At the DFT (r2SCAN) level, decohesion at a (111) layer of antimony atoms substituting for silicon in cobalt silicide CoSi2 in Fm-3m (fluorite-type structure, 2.05 Sb per nm² or 1 per 4 primitive cells of the plane, neutral cell, cut between atomic planes 1.53 Å apart, with Si outermost on both sides, with Sb in the crystal before cleaving) shows a net Bader charge of antimony of 0.34 e, a minimum Sb-Co distance of 2.389 Å and an elongation along the sheet normal of 0.10 Å.